{"compound": "Zn at the (114)[11̄0] Σ9 STGB of fcc Rh", "system": "0.82 solute atoms per nm²", "method": "GGA-PBEsol", "remark": "the same calculation in r2SCAN missed its lab check", "minimum segregation energy over all sites, relative to the most stable bulk Rh site (negative if bound) [eV]": -0.28}